SrCu3Ge [P4/nmm]; r2SCAN meta-GGA; unscreened free-electron (Drude) plasma energy 5.07 eV; minimum unscreened plasma energy over polarizations 4.50 eV; lowest plasmon frequency 12.77 eV; negative of the ratio of the real to the imaginary part of the permittivity at 633 nm 0.51; solar absorptance of an opaque sample 38 %; VLT (10 nm film) 30 %
ScAg4In [F-43m]; r2SCAN meta-GGA; unscreened free-electron (Drude) plasma energy 1.58 eV; lowest plasmon frequency 9.17 eV; negative of the ratio of the real to the imaginary part of the permittivity at 633 nm 0.68; solar absorptance of an opaque sample 29 %; VLT (10 nm film) 18 %; mean imaginary part of the interband dielectric function from 800 to 2500 nm 68